Compound & Space group & Case & Functional & Remark & EA [eV] & measured \\
\hline
Mo2WS6 & Cm & 2D slab, layer number N = 1 & r2SCAN+D3(BJ) & - & 4.36 & - \\
As2S2Se & - & P substituting for As (site 2 of 2) in a sheet, 1 in 8 & HISS & doubtful & 3.16 & - \\
Hg2Cd2MgTe5 & Imm2 & (0 1 0)-oriented surface, 9.2-Å-thick slab & HISS & - & 3.80 & - \\
ZnHgTe2 & Pna2_1 & (1 0 0)-oriented surface, 7.7-Å-thick slab & HSE & - & 3.72 & - \\
Pt2VSSe5 & Cm & 2D slab, layer number N = 1 & r2SCAN+D3(BJ) & doubtful & 5.01 & - \\
SnZnPSb & Cc & (0 1 0)-oriented surface, 12.7-Å-thick slab & HISS & - & 4.29 & - \\
ZrKF5 & Immm & (1 0 0)-oriented surface, 10.4-Å-thick slab & r2SCAN-L & - & 1.96 & - \\
MnScCsBr6 & P312 & (11-20)-oriented surface, 3.4-Å-thick slab & HISS & - & 2.69 & - \\
C2N2H5Cl & Cmc2_1 & 2D slab, thickness of 2 layers & vdW-DF-cx & doubtful & 3.30 & - \\
Pb4GeTe5 & I4 & (1 1 0)-oriented surface, 14.2-Å-thick slab & HSE & - & 3.20 & - \\
Ag2K2GeS4 & Fddd & (0 0 1)-oriented surface, 5.2-Å-thick slab & r²SCAN & - & 2.25 & - \\
SnGeSSe & P2_1/m & 2D slab, layer number N = 1 & LDA & - & 4.00 & - \\
W2TiSiC4 & P3m1 & (11-20) surface, 8.0 Å film & optPBE-vdW & - & 4.59 & - \\
K4ThO4 & C2/m & (010) surface, 5.6 Å film & HSEsol+SOC & - & 1.36 & - \\
InGa2AsSb2 & Cm & (010) surface, 4.3 Å film & HSE & - & 3.53 & - \\
AuK5P2 & R-3m & (11-20)-oriented surface, 8.3-Å-thick slab & r²SCAN & - & 2.34 & - \\
Na5BrI4 & I4/mmm & (1 0 0)-oriented surface, 9.0-Å-thick slab & r²SCAN & - & 1.97 & - \\
AlGa2NP2 & I-4m2 & (1 0 0)-oriented surface, 3.6-Å-thick slab & SOGGA & - & 4.06 & - \\
PtSnSSe3 & Cm & 2D slab, layer number N = 1 & r2SCAN+D3(BJ) & doubtful & 4.83 & - \\
Sn2Pb2SeTe3 & R-3m & (10-10)-oriented surface, 6.4-Å-thick slab & r²SCAN & - & 4.27 & - \\
α-PbO2-type SnO2 & - & (1 1 0)-oriented surface, 7.3-Å-thick slab & HSE & - & 5.30 & SnO2 (P42/mnm): electron affinity 4.8 eV \\
ZnYAsO & R-3m & (11-20)-oriented surface, 9.8-Å-thick slab & HISS & - & 2.64 & - \\
ScYO4 & Cm & (0 1 0)-oriented surface, 7.1-Å-thick slab & HSE & - & 1.19 & - \\
HgCdTe2 & - & (001)-oriented film, thickness t ≈ 12 Å (ordered-cell indices) & HSE & - & 3.60 & - \\